{"compound": "Sc₂C(10-10) slab", "space_group": "P-3m1, trigonal", "system": "film thickness 14.2 Å", "method": "WC", "remark": "doubtful: it includes the strain energy of another functional's geometry", "surface energy [J/m²]": 1.64}
{"compound": "V₂Mg₃O₈", "space_group": "Cmce, orthorhombic", "system": "Br(O) (site 1 of 3), 1 out of 16", "method": "rSCAN", "net spin moment of the cell [μB]": 1, "largest spin moment on one atom [μB]": 0.914}
{"compound": "TaTi₂Zr₃N₆(010) slab", "space_group": "C2/m, monoclinic", "system": "film thickness 14.0 Å", "method": "DFT (r2SCAN)", "work function [eV]": 2.81}
{"compound": "Cs2PdBi2", "space_group": "Cmcm", "system": "(010) surface, 7.6 Å film", "method": "DFT (r2SCAN)", "calculated smallest direct gap [eV]": 1.085}
{"compound": "Pb₂STe", "space_group": "R-3m, rhombohedral", "system": "neutral Pb(Te), pure-element reservoirs, 32-atom supercell", "method": "LAK", "remark": "doubtful: it includes the strain energy of another functional's geometry", "defect formation energy [eV]": 2.33}
{"compound": "CoTiSi", "space_group": "P4/nmm, tetragonal", "system": "neutral Co(Si), calculated in a cell of 24 atoms", "method": "DFT-PBEsol", "density of states within about 0.4 eV of the Fermi level [states/eV per atom]": 0.844}
{"compound": "Cu₂PtFe(110) slab", "space_group": "P4mm, tetragonal", "system": "film thickness 3.8 Å", "method": "DFT (r2SCAN)", "work function [eV]": 4.91}
{"compound": "Cu₂Pd(001) slab", "space_group": "I4/mmm, tetragonal", "system": "film thickness 8.9 Å", "method": "TM", "remark": "doubtful: it includes the strain energy of another functional's geometry", "surface energy [J/m²]": 2.21}
{"compound": "CrGaSe3", "space_group": "Cmc21", "system": "sheet, 1 layer", "method": "rVV10", "electron affinity [eV]": 4.90}
{"compound": "InCu₂Ca(001) slab", "space_group": "Pmma, orthorhombic", "system": "film thickness 21.5 Å", "method": "hybrid DFT (HSE06)", "work function [eV]": 3.46}
{"compound": "Zn₂Pt₃La₂", "space_group": "P2₁/m, monoclinic", "system": "Au(Zn), 1 out of 8", "method": "hybrid DFT (HSE06)", "substitution energy [eV]": 0.23}
{"compound": "ThSi2-type YSi2", "space_group": "I41/amd", "system": "Ta substituting for Y, 1 in 10", "method": "DFT-PBEsol", "substitution energy [eV]": 2.79}
{"compound": "Al₄CuPd₂", "space_group": "P4/mmm, tetragonal", "system": "In(Al), 1 out of 16", "method": "DFT (r2SCAN)", "substitution energy [eV]": 0.76}
{"compound": "Ga₂In₂Se₃Te", "system": "neutral v(Se) (site 3 of 3) in a sheet, calculated in a cell of 32 atoms", "method": "vdW-DF2", "calculated widest gap near the Fermi level [eV]": 0.969, "calculated gap between filled and empty levels [eV]": 0.969}
{"compound": "AuPd", "system": "(100)-cut slab, ~9 Å thick ({0001} of the parent hexagonal lattice), outermost Au replaced by Hg", "method": "DFT-PBEsol", "remark": "doubtful: the cells may differ in a second way, such as a distortion that only some of them made, so their differences needn't come from the stated change", "mean distance to the nearest neighbour [Å]": 2.766, "height between the outermost atoms [Å]": 7.769, "distance from a replaced site to the nearest atom of the rest of the film [Å]": 2.796}
{"compound": "Al₃Ni₅", "space_group": "Cmmm, orthorhombic", "method": "SCAN+rVV10", "calculated band gap [eV]": 0.00}